{"compound": "zinc zirconate", "space_group": "Pnma, orthorhombic", "method": "GGA-PBEsol", "volume [Å³/atom]": 11}
{"compound": "Ni5ZnSe", "space_group": "P4/mmm, tetragonal", "method": "LDA", "remark": "doubtful: the average over energy may be far from the value at the Fermi level itself, and can even change the other way", "density of states N(E) averaged over approximately EF ± 0.2 eV [states/eV per atom]": 0.470}
{"compound": "In4As3P", "space_group": "Cm", "method": "GGA-PBEsol", "remark": "without LO-TO splitting", "highest optical phonon frequency at Γ [cm^-1]": 299}
{"compound": "Rb2KTcO4", "space_group": "I-4, tetragonal", "system": "at 10 GPa", "method": "r2SCAN0", "calculated min. direct gap [eV]": 3.810}